With LAK on r2SCAN geometries, we obtain for an O atom (bonded to 2 Ga and 2 Zn at 1.85 to 2.13 Å) in low-density a-InGaZnO4 model with ρ = 5.24 g·cm⁻³ (quenched structure 4, no defects) (remark: such values missed their lab check; a learned potential made the glass) a C_Q(¹⁷O) of 3.01 MHz.

Calculations on an O atom (bonded to 1 In and 2 Ga; 3.08 Å from the defect) at interstitial H (charge -1; as H on metal; nearest metals In at 1.8 Å, Ga at 2.7 Å, Ga at 2.7 Å, Zn at 2.8 Å and Zn at 2.9 Å) in amorphous multicomponent oxide with In, Ga and Zn cations in a mole ratio of 1:3:2 with HSE06 on r2SCAN geometries (remark: such values missed their lab check; a learned potential made the glass; usually not the lowest form at this charge) yield a C_Q(¹⁷O) of 5.17 MHz.

Calculations on an O atom (bonded to 2 In and 1 Ga; 3.73 Å from the defect) at interstitial H (charge -1; as a hydroxyl; nearest metals In at 2.4 Å, In at 2.5 Å, In at 2.6 Å, In at 2.9 Å and In at 3.1 Å) in amorphous In-Ga-Zn oxide (In:Ga:Zn = 10:1:1) with LAK on r2SCAN geometries (remark: such values missed their lab check; a learned potential made the glass; it may ionize in a larger cell; metals trap two of the electrons, and in HSE06 such forms are almost never as stable as charge +1) yield a C_Q(¹⁷O) of 4.45 MHz.

Calculations on an O atom (bonded to 2 In, 1 Ga and 1 Zn; 3.27 Å from the defect) at an O vacancy (charge 0; the missing O was bonded to 2 In, 1 Ga and 1 Zn; nearest metals Zn at 1.4 Å, In at 2.3 Å, In at 2.4 Å, Ga at 2.4 Å and Zn at 3.5 Å) in amorphous multicomponent oxide with In, Ga and Zn cations in a mole ratio of 2:1:1 with r²SCAN (remark: such values missed their lab check; a learned potential made the glass; it may ionize in a larger cell) yield a C_Q(¹⁷O) of 4.30 MHz and an asymmetry parameter of the nuclear quadrupole interaction of 0.49.

Calculations on an O atom (bonded to 2 In and 1 Ga; 2.99 Å from the defect) at interstitial H (charge -1; as H on metal; nearest metals Ga at 1.6 Å, Ga at 2.1 Å, Ga at 3.1 Å, In at 3.2 Å and In at 3.2 Å) in amorphous In-Ga-Zn oxide (In:Ga:Zn = 3:1:1) with r²SCAN (remark: such values missed their lab check; a learned potential made the glass; usually not the lowest form at this charge) yield a C_Q(¹⁷O) of 5.49 MHz and an asymmetry parameter of the nuclear quadrupole interaction of 0.41.

With r²SCAN, we obtain for an O atom (bonded to 2 In, 1 Ga and 1 Zn; 2.77 Å from the defect) at interstitial H (charge -1; as H on metal; nearest metals In at 1.9 Å, In at 2.0 Å, In at 2.8 Å, In at 3.1 Å and In at 3.4 Å) in amorphous multicomponent oxide with In, Ga and Zn cations in a mole ratio of 2:2:1 (remark: such values missed their lab check; a learned potential made the glass; usually not the lowest form at this charge; the sign means little, as η is near 1) a C_Q(¹⁷O) of -1.52 MHz and an asymmetry parameter of the nuclear quadrupole interaction of 0.90.

With r²SCAN, we obtain for an O atom (bonded to 3 In; 3.97 Å from the defect) at interstitial H (charge -1; as H on metal; nearest metals In at 1.9 Å, In at 1.9 Å, In at 2.6 Å, In at 2.6 Å and In at 3.8 Å) in amorphous In2O3 (remark: such values missed their lab check; a learned potential made the glass; usually not the lowest form at this charge) a C_Q(¹⁷O) of 5.18 MHz and an asymmetry parameter of the nuclear quadrupole interaction of 0.59.

Calculations on an O atom (bonded to 2 In and 2 Zn; 3.21 Å from the defect) (the higher in coupling of 2 such) at an O vacancy holding one H (charge -1; as H on metal; the missing O was bonded to 4 In; nearest metals In at 1.9 Å, In at 2.2 Å, In at 2.3 Å, In at 2.7 Å and Zn at 2.9 Å) in In-Zn-O in the amorphous phase (In:Zn at. ratio 1:2) with LAK on r2SCAN geometries (remark: such values missed their lab check; a learned potential made the glass; it may ionize in a larger cell; metals trap two of the electrons, and in HSE06 such forms are almost never as stable as charge +1) yield a C_Q(¹⁷O) of 3.04 MHz.

Calculations on an O atom (bonded to 2 In and 1 Zn at 1.80 to 2.14 Å) in amorphous multicomponent oxide with In, Ga and Zn cations in a mole ratio of 4:2:3 (quenched structure 1, no defects) with r²SCAN (remark: such values missed their lab check; a learned potential made the glass) yield a C_Q(¹⁷O) of 5.70 MHz and an asymmetry parameter of the nuclear quadrupole interaction of 0.49.

With HSE06 on r2SCAN geometries, we obtain for an O atom (bonded to 1 In and 2 Ga at 1.83 to 2.10 Å) in In-Ga-O in the amorphous phase (In:Ga at. ratio 1:1) (quenched structure 4, no defects) (remark: such values missed their lab check; a learned potential made the glass) a C_Q(¹⁷O) of 6.51 MHz.

Calculations on an O atom (bonded to 3 In and 1 Zn; to 2 In and 1 Zn without the defect; 2.77 Å from the defect) at an O vacancy holding one H (charge +1; as H on metal; the missing O was bonded to 2 In and 2 Ga; nearest metals Ga at 2.1 Å, In at 2.2 Å, In at 2.2 Å, Ga at 2.4 Å and In at 3.5 Å) in amorphous In-Ga-Zn oxide (In:Ga:Zn = 3:2:1) with LAK on r2SCAN geometries (remark: such values missed their lab check; a learned potential made the glass) yield a C_Q(¹⁷O) of 2.93 MHz.

Calculations on an O atom (bonded to 3 Ga; 3.47 Å from the defect) at interstitial H (charge +1; as a hydroxyl; nearest metals Ga at 2.4 Å, Ga at 2.5 Å, Ga at 2.5 Å, Ga at 2.7 Å and Ga at 2.8 Å) in amorphous Ga2O3 with HSE06 on r2SCAN geometries (remark: such values missed their lab check; a learned potential made the glass) yield a C_Q(¹⁷O) of 6.29 MHz.

With HSE06 on r2SCAN geometries, we obtain for an O atom (bonded to 1 In and 3 Zn at 1.88 to 2.19 Å) in In-Zn-O in the amorphous phase (In:Zn at. ratio 1:5) (quenched structure 1, no defects) (remark: such values missed their lab check; a learned potential made the glass) a C_Q(¹⁷O) of -3.09 MHz.

Calculations on an O atom (bonded to 4 Zn; 3.09 Å from the defect) at an O vacancy (charge +2; the missing O was bonded to 1 In and 3 Zn; nearest metals Zn at 1.9 Å, In at 2.6 Å, Zn at 2.7 Å, Zn at 2.7 Å and Zn at 3.1 Å) in In-Zn-O in the amorphous phase (In:Zn at. ratio 1:3) with r²SCAN (remark: such values missed their lab check; a learned potential made the glass) yield a C_Q(¹⁷O) of 1.54 MHz and an asymmetry parameter of the nuclear quadrupole interaction of 0.64.

With r²SCAN, we obtain for an O atom (bonded to 1 In and 2 Ga; 3.86 Å from the defect) at an O vacancy holding one H (charge -1; as H on metal; the missing O was bonded to 3 Ga; nearest metals Ga at 1.4 Å, Zn at 2.0 Å, Ga at 2.3 Å, Zn at 3.0 Å and Ga at 3.2 Å) in amorphous multicomponent oxide with In, Ga and Zn cations in a mole ratio of 1:2:1 (remark: such values missed their lab check; a learned potential made the glass; metals trap two of the electrons, and in HSE06 such forms are almost never as stable as charge +1) a C_Q(¹⁷O) of 5.74 MHz and an asymmetry parameter of the nuclear quadrupole interaction of 0.54.

With LAK on r2SCAN geometries, we obtain for an O atom (bonded to 1 In and 3 Ga; 2.89 Å from the defect) at interstitial H (charge -1; as a hydroxyl; nearest metals Ga at 2.4 Å, In at 2.5 Å, Ga at 2.6 Å, In at 2.6 Å and In at 2.7 Å) in In-Ga-O in the amorphous phase (In:Ga at. ratio 2:1) (remark: such values missed their lab check; a learned potential made the glass; metals trap two of the electrons, and in HSE06 such forms are almost never as stable as charge +1) a C_Q(¹⁷O) of 2.48 MHz.

With LAK on r2SCAN geometries, we obtain for an O atom (bonded to 1 In and 2 Zn; 3.08 Å from the defect) at an O vacancy (charge 0; the missing O was bonded to 3 In; nearest metals In at 1.8 Å, In at 1.9 Å, In at 2.5 Å, In at 3.2 Å and Zn at 3.5 Å) in amorphous In-Ga-Zn oxide (In:Ga:Zn = 2:1:2) (remark: such values missed their lab check; a learned potential made the glass) a C_Q(¹⁷O) of 4.36 MHz.